Computed values

Ir2 Pb1 Sn1 [Amm2] by RPA@r2SCAN → enthalpy of mixing ΔH_mix from the P63/mmc end members IrSn and IrPb 10.37 meV atom⁻¹